NbTcO4 (space group I41md, no. 109) by r²SCAN => formation energy -2.31 eV per atom
AlTi3N5 (space group Cm, no. 8) by r²SCAN => formation energy -1.56 eV per atom
TiCu3Au2 (space group P-62m, no. 189) by r²SCAN => formation energy -0.14 eV per atom
Cr2NbO6 (space group P42/mnm) by r²SCAN+U => formation energy -2.51 eV per atom
TaMnSi2 (space group Pbam, no. 55) by r²SCAN => formation energy -0.46 eV per atom
GeNbSbO5 (space group P21/c, no. 14) by r²SCAN+rVV10 => formation energy -2.03 eV per atom
Ca3Y2Sb4 (space group Pnma, no. 62) by r²SCAN => formation energy -1.28 eV per atom
Mn2PtAl (space group Pmn21, no. 31) by r²SCAN => formation energy -0.64 eV per atom
IrSbTe4 (space group P1, no. 1) by r²SCAN+rVV10 => formation energy -0.18 eV per atom
In4As2Se3 (space group P3m1) by r²SCAN+rVV10 => formation energy -0.51 eV per atom
Zn3O (space group Pmc21, no. 26) by r²SCAN => formation energy -0.76 eV per atom
Mg5B2 (space group R-3m, no. 166) by r²SCAN => formation energy -0.07 eV per atom
Sn2RuSe6 (space group P21/m, no. 11) by r²SCAN+rVV10 => formation energy -0.42 eV per atom
Bi2CoTe5 (space group C2) by r²SCAN+rVV10 => formation energy -0.19 eV per atom
L21 Rh2MnGe by r²SCAN+rVV10 => formation energy -0.60 eV per atom
LaPtSb (space group F-43m) by r²SCAN => formation energy -1.30 eV per atom